Computed values

Task: estimate the r2SCAN+U result for Sr₂YBiCu₂O₇ [Ima2].
Answer: mean Bader atomic volume of strontium 16.9 Å^3, mean Bader atomic volume of yttrium 11.8 Å^3, mean Bader atomic volume of bismuth 21.6 Å^3, mean Bader atomic volume of copper 9.4 Å^3 and mean Bader atomic volume of oxygen 13.5 Å^3